First-principles data

Formula	Case	Theory	Remark	Result
amorphous SiO2 with 4.1 OH groups/nm²	F atom (bonded to B; one of 2 alike) of intact adsorbed BF3, coverage 0.69 per nm²	HSE06 ΔSCF on r2SCAN+rVV10 geometries	its lab check passed, but had no case like this; one small patch, and a learned potential made the glass; the surface is metastable, as it has a lower form; at best metastable, as a reacted form is lower	F 1s binding energy (referenced to the vacuum level of the adsorbate-free surface, calibrated to one measured line) 692.23 eV
OH/H-terminated Si(100)-(2×1) (one of each per dimer, all OH on the same side of the dimer row)	F atom (bonded to Si of the surface; one of 3 alike) of reacted ClF3 (split into Cl (on Si) and 3 × F (on Si)), coverage 0.85 per nm²	PBEsol ΔSCF on r2SCAN+rVV10 geometries	other products may be lower	F 1s binding energy (referenced to the vacuum level of the adsorbate-free surface, calibrated to one measured line) 689.57 eV
amorphous HfO2 with 6.7 OH groups/nm²	F atom (bonded to Cl; one of 2 alike) of intact adsorbed ClF3, coverage 0.84 per nm²	HSE06 ΔSCF on r2SCAN+rVV10 geometries	its lab check passed, but had no case like this; one small patch, and a learned potential made the glass; at best metastable, as a reacted form is lower; less sure, as electrons probably drifted into a level that the hole pulls down	F 1s binding energy (referenced to the vacuum level of the adsorbate-free surface, calibrated to one measured line) 688.52 eV
amorphous Al2O3 with 7.2 OH groups/nm²	F atom (in F2S; bonded to S; one of 2 alike) of reacted SF4 (split into F2OS (with O from the slab, with no bond to the surface), HF (with H from the slab, with no bond to the surface) and F (on Al)), coverage 0.90 per nm²	r2SCAN ΔSCF on r2SCAN+rVV10 geometries	its lab check passed, but had no case like this; one small patch, and a learned potential made the glass; the surface is metastable, as it has a lower form; other products may be lower	F 1s binding energy (referenced to the vacuum level of the adsorbate-free surface, calibrated to one measured line) 692.12 eV
Mo(110) with one threefold-site O atom per two top-layer Mo atoms (2×1 periodicity)	F atom (in F4Mo; bonded to Mo, and to Mo of the surface) of reacted MoF6 (split into F4Mo (on Mo and O) and 2 × F (on Mo)), coverage 0.89 per nm²	PBEsol ΔSCF on r2SCAN+rVV10 geometries	its lab check passed, but had no case like this; other products may be lower	F 1s BE (vs. EF, one-point calibration to experiment) 684.22 eV
bare Ru(0001) slab	F atom (in F3S; bonded to S; F-S 1.69 Å) of reacted SF4 (split into F3S (on Ru) and F (on Ru)), coverage 0.99 per nm²	r2SCAN ΔSCF on r2SCAN+rVV10 geometries	its lab check passed, but had no case like this; other products may be lower	F 1s BE (vs. EF, one-point calibration to experiment) 683.68 eV
clean monoclinic ZrO2(-111) surface	F atom (bonded to Zr of the surface) of reacted HF (split into F (on Zr) and H (on O)), coverage 0.75 per nm²	HSE06 ΔSCF on r2SCAN+rVV10 geometries	its lab check passed, but had no case like this; other products may be lower	F 1s binding energy (referenced to the vacuum level of the adsorbate-free surface, calibrated to one measured line) 688.93 eV